| crystal | space group | system | method | near-Fermi-level density of states (DOS, window half-width ≈ 0.4 eV) [states/eV per atom] |
|---|---|---|---|---|
| monoclinic ScTe₂ | C2/m | - | optPBE-vdW | 0.370 |
| monoclinic Hf₃Ta₃Ir₁₀ | P2/m | - | DFT-LDA | 0.512 |
| cubic Mg₂Sc₆C | Fm-3m | neutral V_Sc defect, 36-atom host supercell | HSE | 0.670 |
| tetragonal Ta₈Al | I4/mmm | - | HSE | 0.775 |